Computed values

We ran hybrid DFT (HSE06) on Ag2 Ba2 O1 S3 (space group Fmmm, no. 69) (remark: doubtful: the cell and its end members may not have kept one structure) and found that its mixing energy relative to BaAgO₂ and BaAgS₂ in the P4/mmm structure is 88.18 meV/atom.